gaseous MoCl3(OMe)⁺, doublet, cation of: trichloro(methoxo)molybdenum by ωB97X-D3(BJ) -> ∠(Cl–Mo–O)_max 118 deg
gaseous MoO2Cl2(SMe2), name: dichloro(dimethyl sulfide)dioxomolybdenum by ωB97X-D3(BJ) -> ∠(Cl–Mo–O)_max 123 deg, smallest angle between Mo–Cl and Mo–S bonds at the same Mo atom 77 deg, ∠(Cl–Mo–S)_max 167 deg, O-Mo-O bond angle 109 deg, smallest angle between Mo–O and Mo–S bonds at the same Mo atom 83 deg, ∠(O–Mo–S)_max 85 deg
gaseous MoCl4(OH)⁺, singlet, cation of: tetrachloro(hydroxo)molybdenum by ωB97X-D3(BJ) -> ∠(Cl–Mo–O)_max 164 deg